We ran DD-PBE0 on HSE06 geometries on chromium substituting for aluminum (CrAl) in w-AlN (charge 0, spin 3/2, about Cs symmetry, nucleus: Al with 4 N at 1.85 to 1.90 Å, 3.15 Å from the atom with the most spin, mean of 2 alike) (remark: the isotropic part lacks core polarization) and found that its isotropic ²⁷Al hyperfine coupling a is 4.92 MHz and its axial ²⁷Al hyperfine coupling b (A∥ = a + 2b) is 0.55 MHz.